[r2SCAN+SOC] Ti2NbIn(001) surface (Cmcm), 7.1 Å film: vacuum work function = 4.31 eV
[AM05] α-tin, Mo on a lattice site, 1 in 32 (remark: doubtful: it includes the strain energy of another functional's geometry): substitution energy E_sub = 3.76 eV
[GGA-PBEsol] Mn3CdGe2 (P6/mmm): V/N = 15.7 Å³ per atom
[HSE06 hybrid DFT] Pd4Au3Sn2(100) surface (C2/m), 8.4 Å film: vacuum work function = 4.53 eV